## tetragonal PdIrFe2 [P4/mmm], +1.6% biaxial strain in (001), no Poisson relaxation
GGA-PBE results
average nearest-neighbor distance: 2.645 Å
minimum first-shell coordination distance d_min of Pd: 2.718 Å
longest Pd–neighbour distance in the first coordination sphere: 2.796 Å

## halite (sodium chloride), lattice parameters set to AgCl values
GGA-PBEsol results
average nearest-neighbor distance: 2.725 Å
average Na-site bond length (6 nearest neighbors): 2.725 Å

## Ag2TaNbO6 [R3], +2.4% biaxial strain in the (11-20) plane, other dimensions held
r²SCAN results
average nearest-neighbor distance: 2.017 Å
minimum first-shell coordination distance d_min of Ta: 1.890 Å
longest Ta–neighbour distance in the first coordination sphere: 2.192 Å

## MoReS4, sheet
GGA-PBE results
average nearest-neighbor distance: 2.395 Å
thickness excluding van der Waals radii: 3.271 Å
unit-cell parameter a: 3.139 Å
b-axis lattice constant: 5.560 Å
average S-site bond length (3 nearest neighbors): 2.414 Å

## monoclinic SnGeSi10 [Cm], +1.5% [001]/[010] shear strain
GGA-PBE results
average nearest-neighbor distance: 2.381 Å
minimum first-shell coordination distance d_min of Sn: 2.524 Å
longest Sn–neighbour distance in the first coordination sphere: 2.580 Å

## BiSbS3 [C2/m], on the lattice of BiSbSe3
r2SCAN+D3(BJ) results
average nearest-neighbor distance: 2.545 Å
average first-shell bond length around the S site: 2.607 Å

## tetragonal ordered Ba0.5Sr0.5Hf0.5Zr0.5O3 [P4_2/m], lattice parameters set to BaSrZrTiO6 values
GGA-PBEsol results
average nearest-neighbor distance: 2.147 Å
average Hf-site bond length (6 nearest neighbors): 2.038 Å

## NaNiO2 [P-1], on the lattice of NaMnO2
GGA-PBEsol results
average nearest-neighbor distance: 2.006 Å
average Ni-site bond length (4 nearest neighbors): 1.888 Å

## HfTiO4 [Pc], on the lattice of HfZrO4
GGA-PBEsol results
average nearest-neighbor distance: 1.920 Å
average Ti-site bond length (7 nearest neighbors): 2.163 Å

## tetragonal Pd2LaSb2 [P4/nmm], +1.12% [110]/[001] shear strain
GGA-PBE results
remark: doubtful: the cells may differ in a second way, such as a distortion that only some of them made, so their differences needn't come from the stated change
average nearest-neighbor distance: 2.802 Å
minimum first-shell coordination distance d_min of Pd: 2.616 Å
longest Pd–neighbour distance in the first coordination sphere: 2.715 Å

## monoclinic V2NaS4 [P2/m], lattice parameters set to NaCr2S4 values
GGA-PBE results
average nearest-neighbor distance: 2.467 Å
average V-site bond length (6 nearest neighbors): 2.409 Å

## PtCo2NiB4 [Pm], on the lattice of FeCo2NiB4
GGA-PBEsol results
average nearest-neighbor distance: 1.934 Å
average Pt-site bond length (7 nearest neighbors): 2.170 Å